Computed values

calcium silver germanide (Ca3Ag2Ge) (space group No. 164); DFT (r2SCAN); states at the Fermi level: 0.33 per eV per atom